We ran DFT (r2SCAN) on a (001) slab of CuP2 (copper diphosphide) (P2_1/c) (film thickness 13.7 Å) and found that its E_vac − E_CBM is 5.3 eV. We ran MS-PBEl on V6RuPd (Pm-3) and found that its electronic density of states near the Fermi level (within about 0.4 eV) is 0.896 states/eV per atom. We ran TPSS on Hf substituting for Ti in Ti2WRu6Al3 (P-3m1) (1 in 6) and found that its electronic density of states near the Fermi level (within about 0.4 eV) is 0.512 states/eV per atom. We ran hybrid DFT (HSE06) on a (110) slab of Ti4MoIr5 (P4/mmm) (film thickness 8.1 Å) and found that its work function φ is 4.5 eV. When a (11-20) slab of HgZn2S2Se (R3m) (film thickness 7.9 Å) is calculated with MACE-MPA-0 (machine-learned potential), the specific surface energy is 0.2 J/m². We ran hybrid DFT (HSE06) on a neutral Sb vacancy in a sheet of GaAl3N3Sb (32-atom cell) (remark: doubtful) and found that its electronic density of states near the Fermi level (within about 0.4 eV) is 0.118 states/eV per atom. We ran PET-MAD-S 1.6 (machine-learned potential) on neutral antisite indium on the platinum sublattice in Rh2PtIn (I4/mmm) (32-atom cell, chemical potentials of the pure elements) and found that its formation energy is -0.5 eV. When a 2D sheet of CrSeI (P2_1/m) (2 layers thick) is calculated with rVV10 (remark: doubtful), the electron effective mass is 0.48 m₀. We ran PET-OMat-S (machine-learned potential) on arsenic-site sulfur in Rb2SrCaAs2 (P-4m2) (on 1 of 8 sublattice sites) and found that its substitution energy is -1.1 eV. When Ti2AlC MAX phase (P6_3/mmc) is calculated with vdW-DF3-opt2, the electronic density of states near the Fermi level (within about 0.4 eV) is 0.405 states/eV per atom. We ran DFT (r2SCAN) on neutral antisite platinum on the selenium sublattice (next to 2 Pt and 1 Te) in a sheet of PtTeSe4 (36-atom cell, chemical potentials of the pure elements) and found that its formation energy is 1.5 eV. When Mg substituting for Na in NaGaSi (P-3m1) (1 in 18) is calculated with DFT (r2SCAN), the a is 4.087 Å, the unit-cell edge length c is 9.304 Å, the ⟨dNN⟩ (dopant site, 12-fold coordination) is 3.253 Å and the per-atom volume change ΔV/V0 is -1.014 %. We ran DFT-LDA on the (11-20) surface of BaLaNi2As2 (P-3m1) (8.2 Å film) and found that its electronic density of states near the Fermi level (within about 0.2 eV) is 1.024 states/eV per atom. We ran hybrid DFT (HSE06) on GaAl5As3Sb3 (Cm) and found that its calculated max. energy gap near EF is 1.306 eV and its calculated energy of the lowest unoccupied state relative to the highest occupied state is 1.306 eV. We ran DFT (r2SCAN) on strontium-site barium (20-fold site) in Sr3Pd7In2 (R-3m) (on 1 of 12 sublattice sites) and found that its substitution energy is 0.2 eV. When CsRbScAgF6 (R3) is calculated with DFT (r2SCAN) (remark: doubtful), the orientationally averaged effective hole mass (harmonic average) is 2.708 m₀.